HgSbO₃ [C2/m] by HSE06 hybrid DFT → theoretical least direct gap 2.21 eV, density 6.71 g/cm³
Cs₂LuGaO₄ [P6₃mc] by r2SCANh → formation energy -2.43 eV per atom
BiZnO₃ [R3] by r2SCAN meta-GGA → lattice thermal conductivity along a at 300 K by the Boltzmann equation in r2SCAN 2.04 W/(m K), lattice thermal conductivity along b at 300 K by the Boltzmann equation in r2SCAN 2.04 W/(m K), lattice thermal conductivity along c at 300 K by the Boltzmann equation in r2SCAN 1.90 W/(m K), free path beyond which half of the heat is carried at 300 K by the Boltzmann equation in r2SCAN 23.5 nm, mean lattice thermal conductivity with one isotope of each element at 300 K by the Boltzmann equation in r2SCAN 1.99 W/(m K), share of the heat-carrying phonons' scattering that is by four-phonon collisions at 300 K by the Boltzmann equation in r2SCAN 10.8 %
Pb2GeTa4O13 [P21], (111) surface by r2SCAN meta-GGA → surface energy 0.97 J/m²
Li₃MgHf₈Zr₄N₁₆ [C2/m] by r2SCAN meta-GGA → shear modulus 185 GPa, Young's modulus 446 GPa
NaCdBS₃ [Cc] by r2SCAN meta-GGA → volume 20.8 Å³ per atom
Pd₂PtP₄S₂ [P2₁/c] by r2SCAN+rVV10 → shear modulus 36 GPa, Young's modulus 95 GPa
ScMo₂S₄Cl₃ [P312] by r2SCAN+rVV10 → volume 22.0 Å³ per atom
SbOF₂ [P-1] by HSE06+D3 → theoretical least direct gap 3.02 eV, theoretical band gap with spin-orbit coupling 2.52 eV, density 4.73 g/cm³, energy above competing phases 191 meV/atom
PtSnO₄ [I4/m] by r2SCAN meta-GGA → bulk modulus 60 GPa
NaSn₂As₂ [R-3m], wavelength: 633, thickness: 10 by r2SCAN+rVV10, from the optical spectrum → plasma energy of the free electrons 2.74 eV
Nd₃Ni₂TaO₉ [P2₁/c] by r2SCAN+U → bulk modulus 168 GPa